Calculated properties

Formula	Case	Theory	Remark	Result
gaseous Co(MeCp)(CO)	name: carbonyl(methylcyclopentadienyl)cobalt	G0W0@ωB97X-D3(BJ)//ωB97X-D3(BJ)	not checked against measurements	binding energy of occupied level 25 (counted from the highest, with levels of like energy grouped) 18.9 eV; binding energy of occupied level 26 (counted from the highest, with levels of like energy grouped) 21.3 eV; binding energy of occupied level 27 (counted from the highest, with levels of like energy grouped) 22.3 eV; binding energy of occupied level 28 (counted from the highest, with levels of like energy grouped) 23.8 eV; binding energy of occupied level 29 (counted from the highest, with levels of like energy grouped) 26.8 eV; binding energy of occupied level 30 (counted from the highest, with levels of like energy grouped) 34.6 eV
gaseous Ru(allyl)(cod)	name: (allyl)(1,5-cyclooctadiene)ruthenium	G0W0@ωB97X-D3(BJ)//ωB97X-D3(BJ)	not checked against measurements	binding energy of occupied level 25 (counted from the highest, with levels of like energy grouped) 21.2 eV; binding energy of occupied level 26 (counted from the highest, with levels of like energy grouped) 21.8 eV; binding energy of occupied level 27 (counted from the highest, with levels of like energy grouped) 24.1 eV; binding energy of occupied level 28 (counted from the highest, with levels of like energy grouped) 24.6 eV; binding energy of occupied level 29 (counted from the highest, with levels of like energy grouped) 25.7 eV